Calculated properties

Ca2Cu15Ga2 (R-3m) / DFT-r2SCAN / PDOS(E_F) of calcium 3d orbitals per eV per atom of Ca 0.34 / PDOS(E_F) of copper 3d orbitals per eV per atom of Cu 0.11 / PDOS(E_F) of gallium 4s orbitals per eV per atom of Ga 0.066 / PDOS(E_F) of gallium 4p orbitals per eV per atom of Ga 0.71
La4O4Te3 (Amm2) / DFT-r2SCAN / electron effective mass for density of states calculations 0.84 mₑ / effective density of states for electrons at T = 300 K 1.9e+19 per cm³ / CB1–CB2 separation 0.78 eV / hole eff. mass 0.32 mₑ / hole DOS effective mass 3.6 mₑ / valence-band effective DOS at 300 K 1.7e+20 per cm³